{"formula": "initially bare ZrO2(-111) (monoclinic phase), 5.3 O/nm² exchanged, 2 F in for every O out", "case": "reaction O(surface) + 2 HF(g) → 2 F(surface) + H2O(g), 1.33 nm² cell", "xc": "HSE06//r2SCAN+rVV10", "remark": "not checked against measurements", "cumulative average reaction energy up to this coverage, starting from zero [eV]": -1.79, "mean energy of reaction for raising the coverage from 3.0 per nm² to this value [eV]": -1.44}
{"formula": "m-HfO2(-111), initially bare, θ(HCl) = 0.8 nm⁻²", "case": "reaction HCl(g) → HCl(surface, split or whole), 1.31 nm² cell", "xc": "HSE06//r2SCAN+rVV10", "remark": "not checked against measurements", "cumulative average reaction energy up to this coverage, starting from zero [eV]": -1.84}
{"formula": "F-substituted rutile TiO2(110) (initially bare, 2.6 O/nm² replaced, 2 F per O)", "case": "reaction O(surface) + 2 HF(g) → 2 F(surface) + H2O(g), 1.15 nm² cell", "xc": "HSE06//r2SCAN+rVV10", "remark": "not checked against measurements; sensitive to the slab's thickness", "cumulative average reaction energy up to this coverage, starting from zero [eV]": -1.59, "mean energy of reaction for raising the coverage from 1.7 per nm² to this value [eV]": -1.28}
{"formula": "initially unpassivated aluminum (111) surface with iodine adsorbed to an areal density of 4.8 atoms/nm²", "case": "reaction 1/2 I2(g) → I(surface), 0.83 nm² cell", "xc": "RPBE//r2SCAN+rVV10", "remark": "r2SCAN+rVV10 missed its lab check", "cumulative average reaction energy up to this coverage, starting from zero [eV]": -0.97, "mean energy of reaction for raising the coverage from 3.6 per nm² to this value [eV]": -0.82}
{"formula": "Si0.5Ge0.5(100)-(2×1) with one H per dimer atom, after substituting Br for 0.8 H per nm²", "case": "reaction H(surface) + HBr(g) → Br(surface) + H2(g), 1.23 nm² cell", "xc": "RPBE//r2SCAN+rVV10", "remark": "r2SCAN+rVV10 missed its lab check on metals; one random arrangement of the alloy", "cumulative average reaction energy up to this coverage, starting from zero [eV]": -0.69}
{"formula": "4H-SiC(0001), with one H on each top Si atom, after adsorbing 6.1 O per nm²", "case": "reaction O(g) → O(surface), 0.98 nm² cell", "xc": "r2SCAN+rVV10", "remark": "this method missed its lab check on metals; a rebuilt layer, which a real surface needn't reach; on the hexagonally stacked one of this polytype's two terraces; this coverage is unstable against its neighbours, or a lower structure was missed", "cumulative average reaction energy up to this coverage, starting from zero [eV]": -6.69}
{"formula": "initially bare Ni(111), after adsorbing 14.4 H per nm²", "case": "reaction 1/2 H2(g) → H(surface), 0.62 nm² cell", "xc": "rev-vdW-DF2//r2SCAN+rVV10", "remark": "r2SCAN+rVV10 missed its lab check; its electronic state is in doubt", "cumulative average reaction energy up to this coverage, starting from zero [eV]": -0.52, "mean energy of reaction for raising the coverage from 9.6 per nm² to this value [eV]": -0.43}
{"formula": "F-bearing a-SiO2 in a rearranged geometry after 1:2 exchange of O for F at 2.8 O sites/nm²", "case": "reaction O(surface) + F2(g) → 2 F(surface) + 1/2 O2(g), 1.45 nm² cell", "xc": "r2SCAN+rVV10", "remark": "not checked against measurements; one patch of a glass that a learned potential made", "cumulative average reaction energy up to this coverage, starting from zero [eV]": -4.25}